DFT (LDA) run on NaAgZnSnS₄ in #82 finished: mean electron effective mass = 0.17 m_e
rVV10 run on W₂S₃Te in #12 finished: mean electron effective mass = 0.59 m_e
revTPSS run on SiAsS in #2, 2D slab, 1-layer slab finished: mean electron effective mass = 0.33 m_e
TASK run on CsBeCl3 in C2/m finished: mean electron effective mass = 0.97 m_e
r2SCAN+D3(BJ) run on Hg6As3PCl4 in P1 finished: mean electron effective mass = 0.31 m_e
hybrid DFT (HSE06) run on cobalt phosphoselenide in #29 finished: mean electron effective mass = 1.53 m_e
DFT (r2SCAN) run on In3Al2AsSb4 in C2 finished: mean electron effective mass = 0.05 m_e
DFT (LDA) run on Zr₃S₂Se₄ in #146 finished: mean electron effective mass = 0.52 m_e
DFT (PBEsol) run on Ag₄AlGa₃S₈ in #5 (remark: doubtful: it relaxed to a cell whose proportions differ from the given one's by over 8%) finished: mean electron effective mass = 0.15 m_e
DFT (r2SCAN) run on La₃GaAl₄O₁₂ in #8 finished: mean electron effective mass = 0.53 m_e
optB88-vdW run on Cs₃KRb₂S₆ in #44 finished: mean electron effective mass = 0.66 m_e
HLE17 run on Mg₂PbS₃ in #164 finished: mean electron effective mass = 0.53 m_e
HISS run on InGaSe₂ in #25 finished: mean electron effective mass = 0.15 m_e
DFT (r2SCAN) run on K₂CdGeSe₄ in #121 finished: mean electron effective mass = 0.49 m_e
mTASK run on Al₅As₃PSb in #8 (remark: doubtful) finished: mean electron effective mass = 0.31 m_e
r2SCAN+D3(BJ) run on In₃Ga₃SeTe₅ in #8 finished: mean electron effective mass = 0.21 m_e